We ran DFT (r2SCAN) on Th5GeSe4 (Immm) and found that its formation energy is -1.60 eV per atom.
We ran DFT (r2SCAN) on Sc₃TeSe₃ (I4₁32, No. 214) and found that its density is 4.75 g/cm³, its energy above competing phases is 66 meV/atom, its cohesive energy is 4.90 eV/atom and its states at Fermi level is 0.45 per eV per atom.